| Formula | Symmetry | Case | Method | Result | lab value |
|---|---|---|---|---|---|
| rhodium metal | R-3m, #166 | at 1.5 GPa | WC | calculated VBM–CBM gap 0.0 eV | Rh (phase not stated) at ambient pressure: band gap = 0 eV (a metal, no gap) |
| HgLi<sub>2</sub>SiS<sub>2</sub>Se<sub>2</sub> | C2, #5 | - | HSE06 | mass density 4.270 g/cc; mean NN distance 2.311 Å | - |